Computed values

Calculations on a free-standing ZrO₂ slab (parent phase: monoclinic P21/c, orientation: (111), cation layers: 6) (clean surfaces, 2 Al substituting for Zr and 1 O vacancy per 49 Å² cell, dopants in the surface cation layer) with r2SCAN on r2SCAN+rVV10 geometries (remark: the same calculation in r2SCAN+rVV10 missed its lab check) yield a dopant segregation energy referenced to the central layers of the film (negative values favour segregation) of -0.887 eV per Al.